We ran RPBE ΔSCF on r2SCAN+rVV10 geometries on a surface W atom (bonded to H and 10 W, and to Si of the adsorbate; level with the adsorbate-free surface's top heavy atom; one of 3 alike) beside the adsorbed product of the step SiH4 → SiH3* + H* on bare (110)-oriented tungsten surface (adsorbed at an areal density of 0.88/nm²) (remark: its lab check passed, but had no case like this; the product may have lower forms) and found that its core-level W 4f7/2 binding energy (from the Fermi level, calibrated to one measured line) is 31.11 eV and its core-level W 4f7/2 binding-energy shift (relative to the substrate's own line) is -0.28 eV.

We ran LAK ΔSCF on r2SCAN geometries on a W atom (bonded to 2 O at 2.08 to 2.09 Å and 9 W at 2.70 to 3.23 Å; bonded to the added O; in the electrode's outer plane) at interstitial O (1.5 Å into the monoclinic HfO2(010) from the electrode's outer plane) in a stack of monoclinic HfO2(010) between W(110) electrodes with 5.6 more O per nm² (remark: atoms' shifts narrowly missed their lab check; one small model of the interface) and found that its core-level W 4f7/2 binding energy (from the Fermi level, calibrated to one measured line) is 31.41 eV and its core-level W 4f binding-energy shift (relative to the mean line inside the electrode without the defect) is 0.25 eV.